Computed values

An In atom (bonded to 6 O; 3.89 Å from the defect) at interstitial H (charge +1; as a hydroxyl; nearest metals Zn at 2.5 Å, Zn at 2.5 Å, In at 2.8 Å, In at 2.8 Å and Ga at 2.9 Å) in low-density a-InGaZnO4 model with ρ = 5.24 g·cm⁻³ was studied in r2SCAN (remark: not checked against measurements; a learned potential made the glass; includes a lasting rearrangement of the glass; without the cell's charged background, about 0.2 eV higher per unit of positive charge; with the core hole its sign may differ), where its ΔEB(In 1s, initial state) with respect to the pristine-film In average equals 0.06 eV and its In 1s BE shift (initial state only, same atom, defective minus pristine) equals 0.03 eV.
An In atom (bonded to 6 O; 3.36 Å from the defect) at interstitial H (charge -1; as H on metal; nearest metals In at 1.9 Å, In at 2.0 Å, In at 3.2 Å, In at 3.4 Å and In at 3.5 Å) in amorphous ternary oxide containing indium and gallium in a mole ratio of 3 to 1 was studied in r2SCAN (remark: not checked against measurements; a learned potential made the glass; usually not the lowest form at this charge; without the cell's charged background, about 0.2 eV higher per unit of positive charge; with the core hole its sign may differ), where its ΔEB(In 1s, initial state) with respect to the pristine-film In average equals -0.20 eV and its In 1s BE shift (initial state only, same atom, defective minus pristine) equals -0.26 eV.
Within r2SCAN, an In atom (neighbours O at 2.01, 2.04 and 2.07 Å; H at 1.77 Å; nearest metal Ga at 3.32 Å; 1.77 Å from the defect) at an O vacancy holding two H (charge +2; as one H on metal and a hydroxyl; the missing O was bonded to 3 In; nearest metals In at 1.8 Å, In at 2.3 Å, In at 2.3 Å, In at 3.2 Å and In at 3.6 Å) in amorphous In-Ga-Zn oxide (In:Ga:Zn = 10:1:1) (remark: not checked against measurements; a learned potential made the glass; without the cell's charged background, about 0.2 eV higher per unit of positive charge; with the core hole its sign may differ) is found to have a ΔEB(In 1s, initial state) with respect to the pristine-film In average of 0.74 eV and an In 1s BE shift (initial state only, same atom, defective minus pristine) of 0.64 eV.
An In atom (bonded to 5 O; 3.12 Å from the defect) at interstitial H (charge +1; as a hydroxyl; nearest metals Zn at 2.4 Å, Zn at 2.5 Å, Zn at 2.6 Å, Zn at 2.6 Å and Zn at 2.7 Å) in amorphous In-Zn oxide (In:Zn = 1:5) was studied in r2SCAN (remark: not checked against measurements; a learned potential made the glass; includes a lasting rearrangement of the glass; without the cell's charged background, about 0.2 eV higher per unit of positive charge; with the core hole its sign may differ), where its ΔEB(In 1s, initial state) with respect to the pristine-film In average equals -0.38 eV and its In 1s BE shift (initial state only, same atom, defective minus pristine) equals -0.22 eV.
An In atom (bonded to 5 O; 3.27 Å from the defect) at an O vacancy holding one H (charge -1; as H on metal; the missing O was bonded to 4 In; nearest metals In at 1.9 Å, In at 2.2 Å, In at 2.3 Å, In at 2.7 Å and Zn at 2.9 Å) in amorphous ternary oxide containing indium and zinc in a mole ratio of 1 to 2 was studied in r2SCAN (remark: not checked against measurements; a learned potential made the glass; it may ionize in a larger cell; metals trap two of the electrons, and in HSE06 such forms are almost never as stable as charge +1; without the cell's charged background, about 0.2 eV higher per unit of positive charge; with the core hole its sign may differ), where its ΔEB(In 1s, initial state) with respect to the pristine-film In average equals 0.28 eV and its In 1s BE shift (initial state only, same atom, defective minus pristine) equals 0.02 eV.
An In atom (bonded to 5 O; to 6 O without the defect; 3.18 Å from the defect) at interstitial H (charge -1; as H on metal; nearest metals Zn at 1.7 Å, In at 2.1 Å, Ga at 2.2 Å, In at 3.2 Å and In at 3.7 Å) in amorphous InGaZnO_x (In/Ga/Zn molar ratio 4/1/1) was studied in r2SCAN (remark: not checked against measurements; a learned potential made the glass; usually not the lowest form at this charge; includes a lasting rearrangement of the glass; without the cell's charged background, about 0.2 eV higher per unit of positive charge; with the core hole its sign may differ), where its ΔEB(In 1s, initial state) with respect to the pristine-film In average equals 0.22 eV and its In 1s BE shift (initial state only, same atom, defective minus pristine) equals 0.31 eV.
An In atom (bonded to 5 O; to 4 O without the defect; 3.44 Å from the defect) at interstitial H (charge +1; as a hydroxyl; nearest metals In at 2.5 Å, Zn at 2.5 Å, Zn at 2.5 Å, Ga at 2.7 Å and Ga at 3.0 Å) in amorphous InGaZnO_x (In/Ga/Zn molar ratio 3/1/2) was studied in r2SCAN (remark: not checked against measurements; a learned potential made the glass; without the cell's charged background, about 0.2 eV higher per unit of positive charge; with the core hole its sign may differ), where its ΔEB(In 1s, initial state) with respect to the pristine-film In average equals -0.31 eV and its In 1s BE shift (initial state only, same atom, defective minus pristine) equals -0.10 eV.
An In atom (bonded to 5 O; 2.90 Å from the defect) at interstitial H (charge +1; as a hydroxyl; nearest metals Zn at 2.3 Å, Zn at 2.4 Å, Zn at 2.8 Å, In at 2.9 Å and Zn at 2.9 Å) in amorphous InGaZnO_x (In/Ga/Zn molar ratio 4/2/3) was studied in r2SCAN (remark: not checked against measurements; a learned potential made the glass; without the cell's charged background, about 0.2 eV higher per unit of positive charge; with the core hole its sign may differ), where its ΔEB(In 1s, initial state) with respect to the pristine-film In average equals -0.25 eV and its In 1s BE shift (initial state only, same atom, defective minus pristine) equals -0.01 eV.
Within r2SCAN, an In atom (bonded to 5 O and 1 H; to 5 O without the defect; 2.02 Å from the defect) at interstitial H (charge -1; as H on metal; nearest metals In at 1.9 Å, In at 2.0 Å, In at 2.8 Å, In at 2.8 Å and In at 3.1 Å) in am-In2O3 (remark: not checked against measurements; a learned potential made the glass; usually not the lowest form at this charge; includes a lasting rearrangement of the glass; without the cell's charged background, about 0.2 eV higher per unit of positive charge; with the core hole its sign may differ) is found to have a ΔEB(In 1s, initial state) with respect to the pristine-film In average of -0.08 eV and an In 1s BE shift (initial state only, same atom, defective minus pristine) of -0.08 eV.
An In atom (with a share of the trapped electrons; neighbours O at 2.15, 2.21, 2.21 and 2.56 Å; nearest metal Ga at 2.59 Å; 3.85 Å from the defect) at an O vacancy holding one H (charge -1; as H on metal; the missing O was bonded to 3 Ga; nearest metals Ga at 1.8 Å, Ga at 1.9 Å, Ga at 2.2 Å, Ga at 3.3 Å and Ga at 3.9 Å) in amorphous ternary oxide containing indium and gallium in a mole ratio of 1 to 5 was studied in r2SCAN (remark: not checked against measurements; a learned potential made the glass; metals trap two of the electrons, and in HSE06 such forms are almost never as stable as charge +1; without the cell's charged background, about 0.2 eV higher per unit of positive charge; with the core hole its sign may differ), where its ΔEB(In 1s, initial state) with respect to the pristine-film In average equals 0.10 eV and its In 1s BE shift (initial state only, same atom, defective minus pristine) equals 0.23 eV.
An In atom (bonded to 5 O; 3.81 Å from the defect) at an O vacancy holding one H (charge -1; as H on metal; the missing O was bonded to 1 Ga and 3 Zn; nearest metals Zn at 1.4 Å, Zn at 1.4 Å, Zn at 1.6 Å, Zn at 3.4 Å and Zn at 3.4 Å) in amorphous In-Ga-Zn oxide (In:Ga:Zn = 1:3:6) was studied in r2SCAN (remark: not checked against measurements; a learned potential made the glass; metals trap two of the electrons, and in HSE06 such forms are almost never as stable as charge +1; without the cell's charged background, about 0.2 eV higher per unit of positive charge; with the core hole its sign may differ), where its ΔEB(In 1s, initial state) with respect to the pristine-film In average equals -0.25 eV and its In 1s BE shift (initial state only, same atom, defective minus pristine) equals 0.05 eV.
Within r2SCAN, an In atom (bonded to 5 O; 3.55 Å from the defect) at interstitial H (charge -1; as H on metal; nearest metals Zn at 1.8 Å, In at 1.9 Å, Zn at 2.4 Å, In at 3.3 Å and Zn at 3.4 Å) in amorphous InGaZnO_x (In/Ga/Zn molar ratio 2/1/2) (remark: not checked against measurements; a learned potential made the glass; usually not the lowest form at this charge; without the cell's charged background, about 0.2 eV higher per unit of positive charge; with the core hole its sign may differ) is found to have a ΔEB(In 1s, initial state) with respect to the pristine-film In average of 0.15 eV and an In 1s BE shift (initial state only, same atom, defective minus pristine) of 0.09 eV.
An In atom (bonded to 6 O; 2.93 Å from the defect) at interstitial H (charge -1; as a hydroxyl; nearest metals Zn at 2.4 Å, In at 2.5 Å, In at 2.6 Å, In at 2.9 Å and In at 3.1 Å) in amorphous InGaZnO_x (In/Ga/Zn molar ratio 5/1/3) was studied in r2SCAN (remark: not checked against measurements; a learned potential made the glass; it may ionize in a larger cell; metals trap two of the electrons, and in HSE06 such forms are almost never as stable as charge +1; includes a lasting rearrangement of the glass; without the cell's charged background, about 0.2 eV higher per unit of positive charge; with the core hole its sign may differ), where its ΔEB(In 1s, initial state) with respect to the pristine-film In average equals -0.27 eV and its In 1s BE shift (initial state only, same atom, defective minus pristine) equals -0.10 eV.
Within r2SCAN, an In atom (bonded to 5 O; 3.22 Å from the defect) at interstitial H (charge -1; as H on metal; nearest metals Zn at 1.6 Å, In at 2.1 Å, Ga at 2.7 Å, Zn at 2.8 Å and In at 3.2 Å) in amorphous InGaZnO_x (In/Ga/Zn molar ratio 2/1/1) (remark: not checked against measurements; a learned potential made the glass; usually not the lowest form at this charge; without the cell's charged background, about 0.2 eV higher per unit of positive charge; with the core hole its sign may differ) is found to have a ΔEB(In 1s, initial state) with respect to the pristine-film In average of -0.21 eV and an In 1s BE shift (initial state only, same atom, defective minus pristine) of 0.05 eV.
Within r2SCAN, an In atom (bonded to 5 O; 3.64 Å from the defect) at interstitial H (charge -1; as a hydroxyl; nearest metals In at 2.3 Å, Zn at 2.4 Å, Zn at 2.6 Å, In at 2.7 Å and Zn at 2.7 Å) in amorphous ternary oxide containing indium and zinc in a mole ratio of 1 to 3 (remark: not checked against measurements; a learned potential made the glass; it may ionize in a larger cell; metals trap two of the electrons, and in HSE06 such forms are almost never as stable as charge +1; without the cell's charged background, about 0.2 eV higher per unit of positive charge; with the core hole its sign may differ) is found to have a ΔEB(In 1s, initial state) with respect to the pristine-film In average of 0.16 eV and an In 1s BE shift (initial state only, same atom, defective minus pristine) of 0.22 eV.
An In atom (bonded to 5 O and 1 H; to 5 O without the defect; 2.32 Å from the defect) at interstitial H (charge -1; as H on metal; nearest metals Ga at 1.5 Å, In at 2.3 Å, Zn at 2.5 Å, Zn at 2.5 Å and Zn at 3.1 Å) in amorphous InGaZnO_x (In/Ga/Zn molar ratio 1/1/4) was studied in r2SCAN (remark: not checked against measurements; a learned potential made the glass; usually not the lowest form at this charge; includes a lasting rearrangement of the glass; without the cell's charged background, about 0.2 eV higher per unit of positive charge; with the core hole its sign may differ), where its ΔEB(In 1s, initial state) with respect to the pristine-film In average equals 0.01 eV and its In 1s BE shift (initial state only, same atom, defective minus pristine) equals -0.08 eV.